First-principles data

r²SCAN and r²SCAN+rVV10 gives YInS$_{3}$ [P2$_{1}$/m, monoclinic] a highest polar LO phonon frequency of 409 cm^-1.
r²SCAN with spin–orbit coupling gives hole-type charge carriers in B20 RhGe [P2$_{1}$3, cubic] (remark: The undoped crystal's own electrons and holes change the coefficient by 10 μV/K or more up to 10²¹ per cm³ at 300 K, up to 10²¹ at 600 K and up to 10²¹ at 900 K, and the second set's often at heavier doping and lower temperature too. Those values hang on the overlap, and on giving electrons and holes the same relaxation time. HSE06 gives these bands no gap) a Seebeck coefficient at 300 K and a carrier concentration of 1e+18 cm⁻³ of 19 μV K⁻¹, a Seebeck coefficient at 300 K and a carrier concentration of 1e+19 cm⁻³ of 19 μV K⁻¹, a Seebeck coefficient at 300 K and a carrier concentration of 1e+20 cm⁻³ of 22 μV K⁻¹ and a Seebeck coefficient at 300 K and a carrier concentration of 1e+21 cm⁻³ of 38 μV K⁻¹.